Calculated properties

Calculations on the (100) surface of Co$_{3}$Ag (Pmmn, #59) (6.2 Å thick layer) with EAM (force field) yield a specific surface energy of 1.52 J/m².
With DFT-PBEsol, we obtain for the (100) surface of Co$_{2}$ZrSi$_{2}$ (I4/mmm, #139) (5.6 Å thick layer) a specific surface energy of 2.86 J/m².
With DFT-PBE, we obtain for the (11$\bar{2}$0) surface of BaNa$_{2}$S$_{2}$ (P$\bar{3}$m1, #164) (9.1 Å thick layer) (remark: doubtful: it includes the strain energy of another functional's geometry) a specific surface energy of 0.51 J/m².
With DFT-PBE, we obtain for the (100) surface of ordered PbS$_{0.8}$Se$_{0.2}$ (C2/m, #12) (6.2 Å thick layer) a specific surface energy of 0.41 J/m².
Calculations on the (001) surface of B20 NiSi (P2$_{1}$3, #198) (9.0 Å thick layer) with CHGNet 0.3.0 (machine-learned potential) yield a specific surface energy of 0.62 J/m².
Calculations on the (010) surface of WGeSi (Cmcm, #63) (16.1 Å thick layer) with PW91 (remark: doubtful: it includes the strain energy of another functional's geometry) yield a specific surface energy of 1.77 J/m².
With DFT-PBE, we obtain for the (101) surface of CaCo2Ge2 (I4/mmm) (7.4 Å film) a specific surface energy of 1.41 J/m².
Calculations on the (10-10) surface of wurtzite CdTe (P63mc) (4.0 Å film) with DFT (LDA) (remark: doubtful: it includes the strain energy of another functional's geometry) yield a specific surface energy of 0.30 J/m².
Calculations on the (110) surface of Ta$_{3}$MoCo$_{2}$ (Fmm2, #42) (6.4 Å thick layer) with SevenNet-l3i5 (machine-learned potential) yield a specific surface energy of 2.33 J/m².
With DFT-PBE, we obtain for the (001) surface of Ti$_{2}$NbN$_{3}$ (I4/mmm, #139) (19.2 Å thick layer) (remark: doubtful: it includes the strain energy of another functional's geometry) a specific surface energy of 1.25 J/m².
Calculations on the (10$\bar{1}$0) surface of ZrN (P6$_{3}$/mmc, #194) (8.2 Å thick layer) with PET-OMat-S (machine-learned potential) yield a specific surface energy of 1.52 J/m².
Calculations on the (100) surface of AgAl$_{5}$ (C2/m, #12) (7.1 Å thick layer) with PET-MAD-S 1.6 (machine-learned potential) yield a specific surface energy of 1.02 J/m².
Calculations on the (001) surface of θ-Al2O3 (C2/m) (11.0 Å film) with DFT (LDA) (remark: doubtful: it includes the strain energy of another functional's geometry) yield a specific surface energy of 1.84 J/m². In the lab, Al2O3 (phase not stated) shows a mean surface energy of 0.905 J/m² (polycrystal).
Calculations on the (010) surface of W4Mo (Fmmm) (9.0 Å film) with revPBE (remark: doubtful: it includes the strain energy of another functional's geometry) yield a specific surface energy of 3.24 J/m².
Calculations on the (11$\bar{2}$0) surface of brizziite (NaSbO$_{3}$) (10.7 Å thick layer) with DFT (LDA) (remark: doubtful: it includes the strain energy of another functional's geometry) yield a specific surface energy of 1.34 J/m².
Calculations on the (010) surface of Ge$_{2}$N$_{2}$O (Cmc2$_{1}$, #36) (5.8 Å thick layer) with DFT-PBE yield a specific surface energy of 1.45 J/m².